Crystal, System, Method, Remark, net spin within the atom's Voronoi cell [electrons]
cubic GaAs, "point defect Ag_Ga, charge -1, spin 1/2, about C1 symmetry, nucleus: As with 4 Ga at 2.46 to 2.47 Å, 3.96 Å from the atom with the most spin", PBEsol on HSE06 geometries, sensitive to the k-mesh, 0.039
zircon-type HfSiO₄, "Y_Hf–Si_Hf pair, charge 0, spin 1/2, about Cs symmetry, nucleus: Hf with 8 O at 2.08 to 2.29 Å, 4.13 Å from the atom with the most spin", PBEsol on HSE06 geometries, "a lower, rearranged state exists", 0.000